BaCaI3 (No. 36) by r2SCAN+rVV10 → average volume per atom 40.6 Å3/atom
CsHoS2 (I4/mcm) by r2SCAN+rVV10 → average volume per atom 31.6 Å3/atom